We ran PET-OMat-S (machine-learned potential) on orthorhombic IrCo₃ [Imm2] and found that its volume is 11.9 Å³/atom.

When Nb5TiC3N3 [P3m1] is calculated with PET-OMat-S (machine-learned potential), the volume is 11.3 Å³/atom.